| Compound | Symmetry | System | lab value | Theory | Remark | Result |
|---|---|---|---|---|---|---|
| Ca2BiNbO6 | Amm2 | point defect La_Ca, 1 in 8 | - | r2SCAN+rVV10 | - | total magnetization of the cell 1 μB; largest local magnetic moment (spin contribution) 0.079 μB |
| K2BrI | P4/mmm | (110) surface, 14.8 Å film | - | WC | - | ionization potential 5.02 eV |
| alpha-quartz SiO2 | P3221 | (0001) surface, 5.5 Å film | SiO2 (quartz, P3121): mean surface energy = 0.78 J/m² (powder) | r2SCAN meta-GGA | doubtful: it includes the strain energy of another functional's geometry | surface energy σ 2.55 J/m^2 |
| SnPbSi10Ge12 | P1 | - | - | GFN1-xTB (tight binding) | - | theoretical widest DOS gap near the Fermi level EF 0.369 eV; theoretical energy of the lowest unoccupied state relative to the highest occupied state 0.369 eV |
| WC-type NbN | P-6m2 | point defect Bi_Nb, 12.5% Bi | - | DFT (PBEsol) | - | electronic density of states near the Fermi level (within about 0.4 eV) 0.219 states/eV per atom |
| InGa2As3 | Cmc2_1 | (010) facet, 3.5 Å film | - | PET-OMAD-S (machine-learned potential) | - | surface energy σ 0.48 J/m^2 |
| In4AlP3SbAs | Pm | - | - | PBE0 | doubtful: it includes the strain energy of another functional's geometry | mixing enthalpy with respect to R3m In4AlP3As2 and R3m In4AlP3Sb2 3.819 meV per atom |
| cubic Li3Bi | - | point defect Ca_Li (next to 4 Bi and 4 Li), 1 in 24 | - | DFT-LDA | doubtful | total magnetization of the cell 0.000 μB; largest local magnetic moment (spin contribution) 0.000 μB |
| SiC | P6_3/mmc | point defect Si_C×, 36-atom cell, Si-rich | - | DFT (PBE) | doubtful: it includes the strain energy of another functional's geometry | formation energy 6.16 eV |
| ThSbTe | P4/nmm | point defect La_Th, 1 in 8 | - | AM05 | doubtful: it includes the strain energy of another functional's geometry | substitution energy -1.04 eV |
| L12 AuCu3 | - | - | - | DFT (PBEsol) | doubtful | average band velocity magnitude at EF 8.245 10⁵ m/s |
| V6FeNi | Pm-3 | point defect Cr_Fe, 1 in 4 | - | DFT (PBE) | - | electronic density of states near the Fermi level (within about 0.4 eV) 1.067 states/eV per atom |
| HfZr3 | P6_3/mmc | (0001) facet, 5.1 Å film | - | revPBE | - | work function 4.01 eV |
| CePd2Si2 | I4/mmm | point defect Ga_Si, under -1.6% of biaxial strain in the (001) plane, 1 in 10 | - | DFT (PBEsol) | doubtful | total magnetization of the cell 1.166 μB |
| TaNb2N3 | P-6m2 | point defect V_N× (next to 6 Nb), 24-atom cell, from the pure elements | - | DFT (PBEsol) | - | formation energy 4.88 eV |
| GaInSb2 | P3m1 | point defect In_Ga×, 36-atom cell, from the pure elements | - | DFT-LDA | - | formation energy -0.01 eV |
| BaCu2PAs | I4mm | Si substituting for As, 1 in 5 | - | optB88-vdW | - | electronic density of states near the Fermi level (within about 0.4 eV) 0.388 states/eV per atom |
| GaH3 | Fd-3m | - | - | revPBE+D3(BJ) | - | Voigt–Reuss–Hill shear modulus 29.06 GPa; modulus of elasticity (Hill average) 66.66 GPa; c11 63.64 GPa; c12 15.38 GPa; c44 32.90 GPa |
| HfPt2SSe5 | Cm | freestanding sheet, 2 layers | - | HSE06@PBE | doubtful: the cells may differ in a second way, such as a distortion that only some of them made, so their differences needn't come from the stated change | theoretical Eg 1.06 eV |
| Li4NF | I4_1/a | (001) facet, 4.9 Å film | - | DFT (PBEsol) | - | ionization potential 2.54 eV |
| In2GaAlO6 | P-6m2 | neutral O vacancy (next to 3 Al), 30-atom cell | - | DFT (PBE) | - | mean outward displacement of first-shell atoms from the defect site 0.062 Å; max. displacement of host atoms 0.062 Å |
| TaWSe4 | Pmmn | freestanding sheet, 1 layer | - | PBE+D3(BJ) | - | formation energy from the elements -0.54 eV per atom |
| HfSn2S5Se | P3m1 | point defect Hf_i×, 36-atom cell | - | r2SCAN+D3(BJ) | - | max. displacement of host atoms 0.355 Å |
| BaSrF4 | R-3m | (11-20) facet, 6.5 Å film | - | DFT (PBE) | - | ionization potential 6.16 eV |